DFT results

Formula, Space group, System, Method, Result, experimental value
ordered Al0.4Ga0.6N, "R3m, No. 160", -, PBEsol, conduction-band effective mass 0.21 m_e, -
ordered SrZr0.5Ti0.5O3, "I4/m, No. 87", +0.5% uniaxial strain along [001], PET-MAD-S 1.6 (machine-learned potential), atomic volume 12.9 Å³/atom, -
ordered Sn0.5Ge0.25Si0.25O2, "Cmmm, No. 65", -, PBE0@PBE, calculated E_g 4.01 eV, -
tetragonal HfO2, -, -3.6% biaxial strain in the (001) plane, GW (G0W0 from PBE), calculated lowest direct band-gap energy E_dir 6.143 eV, unstrained HfO2 (phase not stated): smallest direct gap 5.9 eV